Calculated properties

r2SCAN+rVV10 run on HfTe5 (Cmcm, No. 63), (010) face finished: work function = 4.5 eV
r2SCAN run on Be2SnSiP4 (I-4, No. 82), (110) face finished: γ_surf = 1.1 J m-2
r2SCAN run on IrGeAs (P21/c), (100) surface finished: work function = 4.7 eV
r2SCAN run on Fe7Pd6 (Pbam, No. 55) finished: cell volume per atom = 14 Å^3/atom
r2SCAN run on Ni2ZnB (C2/m, No. 12) finished: lowest principal value of ρe-ph at 300 K from r2SCAN with any correction for spin-orbit interaction = 10.55 micro-ohm cm
r2SCAN+rVV10 run on Ho3Ga4 (Immm, No. 71) finished: modulus of elasticity in shear = 55 GPa, elastic modulus = 135 GPa
r2SCAN run on W3Fe3N (Fd-3m) finished: formation energy = 0.0 eV per atom
r2SCAN+rVV10 run on Mg4CdTe5 (I-4, No. 82) finished: cell volume per atom = 34 Å^3/atom